| formula | case | theory | remark | result |
|---|---|---|---|---|
| F on O's site in amorphous InGaZnO4 (cooled at 3 K/ps) | at an O site originally bonded to Ga at 1.88 Å, Zn at 2.02 Å, Zn at 2.10 Å, In at 2.29 Å, Fermi level at the conduction band minimum, against ½F2 and ½O2 | DD-PBE0 | a learned potential made the glass; not checked against measurements; one site in one model | formation energy (charge +1) -0.50 eV |
| rearranged model of OH-containing a-SiO$_2$ with HCl adsorbed at an areal density of 1.4 nm⁻² | surface area of 1.45 nm² per cell | r2SCAN+rVV10 | a rebuilt layer, which a real surface needn't reach; one patch of a glass that a learned potential made | highest occupied level of the slab's upper half (relative to vacuum) -8.54 eV; lowest unoccupied level of the slab's upper half (relative to vacuum) -2.21 eV |